Calculated properties

optPBE-vdW predicts that SrCu2As2 [P4/nmm] has a D(E) averaged from about 0.2 eV below to about 0.2 eV above E$_F$ of 0.354 states/eV per atom.
HSE06 gives a (10-10)-oriented surface of Mg$_3$PdAl$_3$Ge$_2$ [P-62m, No. 189] (5.8 Å film) a D(E) averaged from about 0.2 eV below to about 0.2 eV above E$_F$ of 0.231 states/eV per atom.